First-principles data

Compound & Space group & System & Functional & Remark & Result & observed \\
\hline
L10 AuCu & P4/mmm, tetragonal & - & DFT (r2SCAN) & doubtful & ⟨vF⟩ 9.868 10⁵ m/s & - \\
YPt₃ & Pm-3m, cubic & fixed YSn₃ cell & LAK & doubtful & ⟨vF⟩ 3.146 10⁵ m/s & - \\
MnPd & P4/mmm, tetragonal & external pressure of 6 GPa & DFT (PBEsol) & not the ground state & ⟨vF⟩ 5.242 10⁵ m/s; spin polarisation of the electronic states near the Fermi level -44.13 %; maximum local spin moment 3.676 μB & MnPd (CuAuI type, P4/mmm) at ambient pressure: ordered moment 4.4 μB (for Mn, 298 K, neutron diffraction) \\
CuGaSeTe & R3m & - & WC & doubtful & ⟨vF⟩ 3.807 10⁵ m/s & - \\
MgIn₃ & Pm-3m, cubic & - & MVS & doubtful & ⟨vF⟩ 13.96 10⁵ m/s & - \\
VRh3 & Pm-3m & -0.8% biaxial strain in the (001) plane & DFT (r2SCAN) & - & ⟨vF⟩ 5.128 10⁵ m/s; energy relative to the unstrained structure 2.594 meV/atom; ⟨σ∥⟩ (tension positive) -3.863 GPa & - \\
alpha-Ta2C & P-3m1 & +3% biaxial strain in the (11-20) plane & DFT (PBEsol) & doubtful & ⟨vF⟩ 3.793 10⁵ m/s & - \\
α-cobalt & P6₃/mmc, hexagonal & uniaxial strain ∥ [1-100]: -2.4% & TM & doubtful & ⟨vF⟩ 3.462 10⁵ m/s & - \\